{"formula": "hexagonal Ru", "sg": "P6_3/mmc, #194", "case": "W_Ru + H_i defect complex, 96-site supercell, 3.32 Å apart, sharing 3 host neighbours, H beside 6 Ru", "xc": "r²SCAN", "shortest hydrogen-ruthenium distance [Å]": 1.93}